| compound | symmetry | system | theory | remark | surface energy [J/m^2] |
|---|---|---|---|---|---|
| Al1 B1 N2 (010) surface | Pmn2₁ | 5.0 Å thin film | RPBE | doubtful: it includes the strain energy of another functional's geometry | 5.0 |